GAM gives a neutral As vacancy in Ca2AsH [Cmcm] (32-atom cell, from the pure elements) (remark: doubtful: it includes the strain energy of another functional's geometry) a formation energy E_f of 2.75 eV.
BEEF-vdW gives a neutral missing Mg atom (site 1 of 3) in monoclinic Zn2Cd2Mg3O7 [Cm] (supercell size: 42 atoms, reference: pure elements) (remark: doubtful: it includes the strain energy of another functional's geometry) a formation energy E_f of 8.31 eV.
PET-OMat-S (machine-learned potential) predicts that a neutral Pd antisite on the Nb site (site 2 of 4) in monoclinic Pd3IrNb4Si4 [Pm] (supercell size: 24 atoms, reference: pure elements) has a formation energy E_f of 0.91 eV.
LDA predicts that a neutral missing Se atom (site 2 of 2) in rhombohedral ordered BaS0.25Se0.75 [R-3m] (supercell size: 32 atoms, reference: pure elements) (remark: doubtful: it includes the strain energy of another functional's geometry) has a formation energy E_f of 5.55 eV.
r2SCAN+SOC predicts that a neutral Pt vacancy (site 3 of 4) in Hf2Pt9Bi [P4/mmm] (24-atom cell, from the pure elements) (remark: doubtful: it includes the strain energy of another functional's geometry) has a formation energy E_f of 1.95 eV.
SevenNet-l3i5 (machine-learned potential) gives a neutral missing Ni atom (13-fold site) in hexagonal Cu2Ni7 [P-62m] (27-atom cell, Cu-rich growth conditions) a formation energy E_f of 1.40 eV.
PBEsol gives a neutral missing Si atom (site 2 of 2) in trigonal TiHfSi2O8 [P3] (supercell size: 36 atoms, reference: pure elements) a formation energy E_f of 13.43 eV.
optB88-vdW gives a neutral Nb antisite on the Ta site in orthorhombic Mo3Nb2Ta [Pmma] (supercell size: 24 atoms, reference: pure elements) (remark: doubtful: it includes the strain energy of another functional's geometry) a formation energy E_f of 0.03 eV.
HSE06 gives a neutral missing Pd atom (next to 2 Au, 8 Pd and 2 Sn) in orthorhombic Sn2AuPd8 [Immm] (supercell size: 33 atoms, reference: pure elements) (remark: doubtful: it includes the strain energy of another functional's geometry) a formation energy E_f of 1.26 eV.
HSE06 predicts that a neutral missing O atom (next to 2 Bi and 2 Cu) in monoclinic Bi5Cu2O12 [C2/m] (supercell size: 38 atoms, reference: pure elements) (remark: doubtful: it includes the strain energy of another functional's geometry) has a formation energy E_f of -0.21 eV.
PET-OMAD-S (machine-learned potential) predicts that a neutral missing Ir atom in tetragonal IrZr2 [I4/mcm] (24-atom cell, Zr-rich growth conditions) has a formation energy E_f of 1.03 eV.
HSE06 predicts that neutral interstitial Zn in orthorhombic Zn3Cd2S2Se3 [Imm2] (supercell size: 30 atoms, reference: pure elements) (remark: doubtful: it includes the strain energy of another functional's geometry) has a formation energy E_f of 2.80 eV.
vdW-DF2 predicts that a neutral missing Ra atom in monoclinic Bi2ZnRa2 [C2/c] (supercell size: 30 atoms, reference: pure elements) (remark: doubtful: it includes the strain energy of another functional's geometry) has a formation energy E_f of 2.48 eV.
MACE-MPA-0 (machine-learned potential) gives a neutral Si vacancy in Ca2Ir2GeSi [P4mm] (24-atom cell, from the pure elements) a formation energy E_f of 3.10 eV.
PBEsol gives a neutral missing Mg atom in tetragonal ZnAuMg2Ba [I4mm] (supercell size: 25 atoms, reference: pure elements) a formation energy E_f of 1.16 eV.
MACE-MPA-0 (machine-learned potential) gives a neutral missing Si atom in cubic WV6Si [Pm-3] (supercell size: 32 atoms, reference: pure elements) a formation energy E_f of 4.73 eV.
r2SCAN+SOC gives neutral interstitial Bi in orthorhombic Sc5SbBi4 [Immm] (supercell size: 30 atoms, reference: pure elements) (remark: doubtful: it includes the strain energy of another functional's geometry) a formation energy E_f of 3.92 eV.
r²SCAN gives a neutral missing Sc atom in tetragonal ordered Sc0.5In0.5N [P-4m2] (supercell size: 32 atoms, reference: pure elements) a formation energy E_f of 10.16 eV.
PBEsol predicts that a neutral Tl antisite on the At site in cubic thallium astatide [Fm-3m] (32-atom cell, Tl-rich growth conditions) (remark: doubtful: the cell's symmetry or starting geometry may have kept it from a lower structure) has a formation energy E_f of 1.73 eV.
r2SCAN+D3(BJ)-ATM gives a neutral missing Sb atom in a sheet of SbAsO3 (supercell size: 30 atoms, reference: pure elements) a formation energy E_f of 4.36 eV.
MACE-MPA-0 (machine-learned potential) gives neutral N at an interstitial site in tetragonal Al6CoRu5 [P4/mmm] (supercell size: 24 atoms, reference: pure elements) a formation energy E_f of 0.95 eV.
N12 predicts that neutral interstitial Ge in triclinic Sn2Si5C6Ge [P1] (supercell size: 28 atoms, reference: pure elements) (remark: doubtful: it includes the strain energy of another functional's geometry) has a formation energy E_f of 4.35 eV.
PBEsol predicts that a neutral missing W atom (site 1 of 2) in orthorhombic W3TiN4 [Imm2] (supercell size: 32 atoms, reference: pure elements) has a formation energy E_f of -0.33 eV.
MACE-MPA-0+D3(BJ) (machine-learned potential) predicts that neutral interstitial O in orthorhombic ordered Hf0.25Ti0.75O2 [C222] (supercell size: 36 atoms, reference: pure elements) has a formation energy E_f of 1.15 eV.
r2SCAN+SOC predicts that a neutral In antisite on the Al site in tetragonal AlInAu2Pd2Ti2 [P-4m2] (supercell size: 32 atoms, reference: pure elements) has a formation energy E_f of 0.60 eV.
MACE-MPA-0 (machine-learned potential) gives a neutral missing Sc atom in cubic Al2Sc6CO [Fm-3m] (supercell size: 30 atoms, reference: pure elements) a formation energy E_f of 2.50 eV.
PBEsol gives a neutral Ti vacancy (site 2 of 2) in Ti4ZnInO2 [P-6m2] (32-atom cell, from the pure elements) a formation energy E_f of 1.48 eV.
PET-MAD-S 1.6 (machine-learned potential) predicts that a neutral missing N atom (site 2 of 6) in triclinic Zr4Hf3CN6 [P1] (supercell size: 28 atoms, reference: pure elements) has a formation energy E_f of 3.38 eV.
HSE06 gives a neutral missing C atom in rhombohedral discandium carbide [R-3m] (36-atom cell, Sc-rich growth conditions) (remark: doubtful: it includes the strain energy of another functional's geometry) a formation energy E_f of -0.03 eV.
PBEsol gives a neutral missing Cr atom in tetragonal CrLi2NaO4 [I-42m] (supercell size: 32 atoms, reference: pure elements) (remark: doubtful) a formation energy E_f of 11.10 eV.
PET-OMat-S (machine-learned potential) gives a neutral Mo antisite on the W site in hexagonal Ru3Mo2W [P-6m2] (supercell size: 54 atoms, reference: pure elements) a formation energy E_f of -0.09 eV.
PET-OMat-S (machine-learned potential) gives a neutral missing Te atom (site 2 of 2) in rhombohedral La8GeTe4S3 [R-3m] (supercell size: 32 atoms, reference: pure elements) a formation energy E_f of 3.88 eV.